crystal  space group  case  method  result
InMoF₆  R-3  -  r2SCAN  crystallographic density Dx 4.69 g/cm³; decomposition energy (negative if stable) 8 meV/atom; crystal binding energy relative to isolated atoms 4.33 eV/atom
VMoF₈  P2₁/c  -  r²SCAN+U+rVV10  crystallographic density Dx 3.91 g/cm³; decomposition energy (negative if stable) 47 meV/atom
LaBi3O6  Cm  no spin  r²SCAN+rVV10  crystallographic density Dx 8.08 g/cm³; crystal binding energy relative to isolated atoms 4.86 eV/atom
CoScVS₄  C2  -  r²SCAN+rVV10  crystallographic density Dx 3.60 g/cm³; decomposition energy (negative if stable) 51 meV/atom; crystal binding energy relative to isolated atoms 5.12 eV/atom
Ra₅Pb₂Te₄  R-3m  -  optB86b-vdW  crystallographic density Dx 6.97 g/cm³; DOS(EF) 0.049 per eV per atom
WMo2N6  R32  -  r2SCAN  crystallographic density Dx 8.96 g/cm³; decomposition energy (negative if stable) 81 meV/atom; crystal binding energy relative to isolated atoms 5.72 eV/atom
BeW₂N₄  R3m  -  r2SCAN  crystallographic density Dx 11.18 g/cm³; decomposition energy (negative if stable) 86 meV/atom; crystal binding energy relative to isolated atoms 6.19 eV/atom
MnGeSi₂N₅  P-1  -  r2SCAN  crystallographic density Dx 4.20 g/cm³; decomposition energy (negative if stable) 43 meV/atom; crystal binding energy relative to isolated atoms 5.29 eV/atom
Y₅Si₂  C2/m  spin polarization neglected  r2SCAN  crystallographic density Dx 4.38 g/cm³; crystal binding energy relative to isolated atoms 4.81 eV/atom; DOS(EF) 0.678 per eV per atom
YInTeSe  R3m  -  rev-vdW-DF2  crystallographic density Dx 5.54 g/cm³; decomposition energy (negative if stable) 33 meV/atom
Ge₂SiP₄  P-42m  -  r²SCAN+rVV10  crystallographic density Dx 3.60 g/cm³; decomposition energy (negative if stable) 49 meV/atom; crystal binding energy relative to isolated atoms 3.91 eV/atom; DOS(EF) 0.01 per eV per atom
CrNi₂Ir  Pnma  -  r2SCAN  crystallographic density Dx 12.55 g/cm³; decomposition energy (negative if stable) 63 meV/atom; crystal binding energy relative to isolated atoms 5.04 eV/atom; DOS(EF) 0.95 per eV per atom
Sr2InAlO5  P21/m  -  r2SCAN  crystallographic density Dx 5.22 g/cm³; decomposition energy (negative if stable) 39 meV/atom; crystal binding energy relative to isolated atoms 5.44 eV/atom
ZnIrMoS₄  Imm2  -  r2SCAN  crystallographic density Dx 6.28 g/cm³; decomposition energy (negative if stable) 146 meV/atom; crystal binding energy relative to isolated atoms 4.40 eV/atom
Ti₂Mn₂CoSn  P-3m1  -  r2SCAN  crystallographic density Dx 7.10 g/cm³; decomposition energy (negative if stable) 150 meV/atom; crystal binding energy relative to isolated atoms 4.12 eV/atom; DOS(EF) 0.73 per eV per atom
InMoO₃  R-3  -  r²SCAN+U  crystallographic density Dx 6.88 g/cm³
LaVS₄  P-1  -  r²SCAN+rVV10  crystallographic density Dx 4.36 g/cm³; decomposition energy (negative if stable) 72 meV/atom; crystal binding energy relative to isolated atoms 5.13 eV/atom
BiNbSbSe₆  C2  -  r²SCAN+rVV10  crystallographic density Dx 6.16 g/cm³; decomposition energy (negative if stable) 64 meV/atom; crystal binding energy relative to isolated atoms 3.64 eV/atom; DOS(EF) 0.13 per eV per atom
CrNbO₅  C2  -  r²SCAN+U+rVV10  crystallographic density Dx 4.32 g/cm³; decomposition energy (negative if stable) 70 meV/atom
MnRu₂Se₅  P2₁  -  r²SCAN+rVV10  crystallographic density Dx 7.16 g/cm³; decomposition energy (negative if stable) 50 meV/atom; crystal binding energy relative to isolated atoms 4.39 eV/atom
Li₄Mn₃V(PO₄)₄  Pm  -  r²SCAN+U  crystallographic density Dx 3.46 g/cm³; decomposition energy (negative if stable) 4 meV/atom
Fe₂SiN₃  Cmc2₁  -  r2SCAN  crystallographic density Dx 4.75 g/cm³; decomposition energy (negative if stable) 62 meV/atom; crystal binding energy relative to isolated atoms 5.25 eV/atom; DOS(EF) 0.23 per eV per atom
Rh₄SnTe₃  P6₃/mmc  -  r2SCAN  crystallographic density Dx 9.64 g/cm³; decomposition energy (negative if stable) 40 meV/atom; crystal binding energy relative to isolated atoms 4.37 eV/atom; DOS(EF) 0.61 per eV per atom
BiB₂Se₆  P4₂/mnm  -  r²SCAN+rVV10  crystallographic density Dx 5.42 g/cm³; decomposition energy (negative if stable) 214 meV/atom; crystal binding energy relative to isolated atoms 3.51 eV/atom; DOS(EF) 0.33 per eV per atom